DFT-LDA run on tetragonal Sc5Pd4Pt5ZnSn4 (space group I-4), (101) face finished: γ_surf = 1.54 J m⁻²
DFT (r2SCAN) run on monoclinic Ti9GeS16 (space group C2/m) finished: formation energy from the elements = -1.47 eV per atom
DFT (r2SCAN) run on cubic Ni6GaGe (space group Fm-3m) finished: bulk elastic modulus = 209 GPa
DFT (r2SCAN) run on perovskite YGaO3 (space group Pnma), (012) face finished: γ_surf = 1.54 J m⁻²
DFT (r2SCAN) run on tetragonal Ti2VSi2 (space group P4/mbm) finished: bulk elastic modulus = 152 GPa
HSEsol run on orthorhombic Sc24PoTe12S23 (space group Pmm2) finished: density = 4.00 g/cm3, energy relative to the most stable decomposition products = 37 meV atom⁻¹
DFT (r2SCAN) run on triclinic NdTiSbO6 (space group P-1) finished: shear modulus G = 55 GPa, elastic modulus = 144 GPa
DFT (r2SCAN) run on monoclinic Mg5Co2Ti7N14 (space group C2/m) finished: formation energy from the elements = -1.36 eV per atom